Calculations on a full inhibitor layer of diethyl sulfide (bound by Et2S → C2H5S* + C2H5*) on bare tungsten(110) (1.48 nm² cell, 2.7 molecules per nm²) with r2SCAN+rVV10 yield a mean length of the S-W bonds to the surface of 2.44 Å, a mean Bader charge of a molecule's largest adsorbed fragment of -0.69 e and a change in the cell's dipole moment from the uninhibited surface (positive if its positive end points outward) of 1.83 e Å.
Calculations on a full inhibitor layer of butanethiol (bound by BuSH + OH* → C4H9S* + H2O) on amorphous WO3 with an OH density of 4.1 nm⁻², as a model of native W oxide (1.46 nm² cell, 4.1 molecules per nm²) with r2SCAN+rVV10 (remark: one patch of a glass that a learned potential made; the full layer is unfavourable at 200 °C and 100 Pa; this layer may not form) yield a mean length of the S-W bonds to the surface of 2.42 Å, a mean Bader charge of a molecule's largest adsorbed fragment of -0.25 e and a change in the cell's dipole moment from the uninhibited surface (positive if its positive end points outward) of 1.02 e Å.